| formula | case | theory | remark | segregation energy at the most stable site, relative to the most stable site in bulk W (negative = bound) [eV] |
|---|---|---|---|---|
| P at the Σ3 (112)[1-10] CTB in BCC W | 1.36 solute atoms/nm² | RPBE | the same calculation in r2SCAN missed its lab check | -0.61 |